Simulation summary

A surface Si atom (bonded to 4 Ni and Si, and to C of the adsorbate; 0.1 Å above the adsorbate-free surface's top heavy atom; one of 2 alike) beside reacted RuCp2 (rearranged) on clean NiSi(010) (Pnma setting, b the shortest axis) (adsorbate coverage of 0.89 per nm²) was studied in r²SCAN+rVV10 (remark: the thin slab distorts; the surface is metastable, as it has a lower form; other products may be lower), where its length of the shortest silicon–nickel bond equals 2.26 Å, its longest Si–Ni bond length equals 2.40 Å, its r(Si-Si) equals 2.47 Å and its silicon–carbon bond distance to the adsorbate equals 1.92 Å.